Simulation summary

formula; space group; system; theory; remark; change in relaxed ideal work of fracture per Ag atom (energy at the new surface minus that in the bulk, negative if embrittling) [eV]; relative change in relaxed cleavage energy compared with the pristine crystal [%]
Cu; Fm-3m; cleavage through a sheet of Ag on Cu sites in the (111) plane, 4.52 Ag per nm² or 1 per 4 primitive cells of the plane, neutral cell, cut between atomic planes 2.06 Å apart; PBEsol on rescaled r2SCAN geometries; the same calculation in r2SCAN missed its lab check; -0.51; -11.3
Co; P63/mmc; cleavage through a sheet of Ag on Co sites in the (0001) plane, 4.78 Ag per nm² or 1 per 4 primitive cells of the plane, neutral cell, cut between atomic planes 1.98 Å apart; RPBE on rescaled PBEsol geometries; the same calculation in PBEsol missed its lab check; -1.34; -25.8